Simulation summary

According to rev-vdW-DF2, copper aluminum diselenide (CuAlSe2) (R3m) (remark: doubtful: it includes the strain energy of another functional's geometry) has an E − E(I-42d) of 87.74 meV atom⁻¹. According to PET-MAD-S 1.6 (machine-learned potential), copper indium telluride (CuInTe2) (R3m) has an E − E(I-42d) of 43.58 meV atom⁻¹. At the PET-OMat-S+D3(BJ) (machine-learned potential) level, orthorhombic SiS2 (Ibam) shows an E − E(I-42d) of -2.11 meV atom⁻¹. According to MS0, 1T-germanium disulfide (remark: doubtful: it includes the strain energy of another functional's geometry) has an E − E(I-42d) of 160.3 meV atom⁻¹. At the DFT-r2SCAN level, copper indium sulfide (CuInS2) (P3m1) shows an E − E(I-42d) of 83.84 meV atom⁻¹. According to DFT-PBEsol, AgGaSe2 (P-4m2) has an E − E(I-42d) of 32.37 meV atom⁻¹. According to DFT (LDA), AgAlSe2 (P42/m) (remark: doubtful: it includes the strain energy of another functional's geometry) has an E − E(I-42d) of 111.0 meV atom⁻¹. According to DFT-HSE06, silver indium telluride (AgInTe2) (P-4m2) (remark: doubtful: it includes the strain energy of another functional's geometry) has an E − E(I-42d) of 10.49 meV atom⁻¹.